DFT results

formula	system	method	remark	result
amorphous SiO2 with 4.1 OH per nm²	reaction MoF6 → MoF5* + F* at a full inhibitor layer of butylphosphonic acid (bound by BuPO3H2 + OH* → PC4H10O3* + H2O; 3.4 per nm²), 1.45 nm² cell	rev-vdW-DF2//r2SCAN+rVV10	not checked against measurements; an unconfirmed saddle; one patch of a glass that a learned potential made; the slab has a lower form	apparent barrier (transition state vs. separated reactants) 1.21 eV; E_a from the adsorbed state 1.73 eV
Ru (0001), bare	reaction Ru(EtCp)2 → C14H17Ru* + H* (by C-H scission; Ru(EtCp)2 = bis(ethylcyclopentadienyl)ruthenium) at a full inhibitor layer of diethyl disulfide (bound by Et2S2 → 2 C2H5S*; 2.5 per nm²), simulation cell cross-section 1.57 nm²	rev-vdW-DF2//r2SCAN+rVV10	not checked against measurements; an unconfirmed saddle; the inhibitors move aside, over an unknown barrier	apparent barrier (transition state vs. separated reactants) 0.50 eV; E_a from the adsorbed state 0.99 eV; E_TS(inhibited) − E_TS(uninhibited), each at its best site 2.33 eV
NH2/NH-terminated amorphous Si3N4 (4.3 NH2/nm², 4.3 NH/nm²)	reaction Ru(tmm)(CO)3 → Ru(tmm)(CO)2* + CO (Ru(tmm)(CO)3 = tricarbonyl(trimethylenemethane)ruthenium) at a full inhibitor layer of benzoic acid (bound by PhCOOH + NH2* → C7H5O2* + NH3; 4.3 per nm²), simulation cell cross-section 1.16 nm²	optB88-vdW//r2SCAN+rVV10	not checked against measurements; from a constrained structure, not a true saddle; its edge-sharing tetrahedra may be unusually reactive; one patch of a glass that a learned potential made; the slab has a lower form	apparent barrier (transition state vs. separated reactants) 4.55 eV; E_a from the adsorbed state 5.23 eV; E_TS(inhibited) − E_TS(uninhibited), each at its best site 3.85 eV